DFT results

[vdW-DF-cx] ordered K2Te0.5Se0.5 (P4/mmm, no. 123): formation energy per atom = -1.2 eV/atom
[r2SCAN+D4] AgSbO2 (C2/c), on the lattice of NaSbO2: lowest optical phonon frequency at Γ (imaginary shown as negative) = 43.76 cm-1, direction-averaged optical dielectric constant = 6.074, directionally averaged long-wavelength refractive index = 2.465
[PBEsol] Ga2Sc (P6/mmm, no. 191) (remark: without LO-TO splitting): maximum zone-center phonon frequency (no LO-TO splitting) = 247 cm-1
[MACE-MPA-0 (machine-learned potential)] CaAl2Si2O8 (CAS2) (P-3, no. 147): second-order elastic constant C44 = 34.00 GPa, Poisson's ratio (Voigt–Reuss–Hill average) = 0.293, polycrystalline longitudinal elastic wave velocity vl = 7.595 km s⁻¹, transverse sound velocity vt of the polycrystalline aggregate = 4.110 km s⁻¹, Debye temperature from elastic constants = 576.8 K; vs experiment: CaAl2Si2O8 (Ca-feldspar, P-1): Poisson's ratio = 0.303, longitudinal speed of sound = 7.05 km/s; CaAl2Si2O8 (P-1): Debye temperature = 546 K (298 K, from elastic constants); CaAl2Si2O8 (plagioclase, P-1): transverse speed of sound = 3.85 km/s (polycrystal)
[r²SCAN] ZnCdMgS3 (R3m, no. 160), -1% uniaxial strain along [11-20]: static dielectric constant κ = 8
[PBEsol] Mg2Hg2ZnTe5 (R3m): reciprocal of the direction-averaged inverse hole effective mass = 0.094 mₑ, VRH shear modulus G = 13.80 GPa, Hill-averaged Young's modulus = 37.17 GPa, second-order elastic constant C11 = 63.34 GPa, second-order elastic constant C12 = 31.48 GPa
[LDA] ordered Cs0.5Na0.5NbO3 (Pm, no. 6) (remark: doubtful): reciprocal of the direction-averaged inverse hole effective mass = 1.605 mₑ
[EAM (force field)] TiPt5 (Cmmm): V/N = 15 A^3/atom
[PBEsol] Nb2TaN3 (P4/mmm, no. 123): a = 4.189 Å, unit-cell edge length c = 4.277 Å, ρ = 9.044 g/cm^3, mean nearest-neighbour distance = 2.095 Å
[MACE-MPA-0 (machine-learned potential)] PtIr2Sc4 (R-3m, no. 166): second-order elastic constant C44 = 58.05 GPa, Poisson's ratio (Voigt–Reuss–Hill average) = 0.335, polycrystalline longitudinal elastic wave velocity vl = 4.441 km s⁻¹, transverse sound velocity vt of the polycrystalline aggregate = 2.213 km s⁻¹, Debye temperature from elastic constants = 276.5 K
[HSE06+D3(BJ)] In3GaSe3S (R3m), at 1 GPa: V/N = 26 A^3/atom
[HSE06] CrB-type vanadium monoboride, +2.4% biaxial strain in the (100) plane: lowest optical phonon frequency at Γ (imaginary shown as negative) = 252.6 cm-1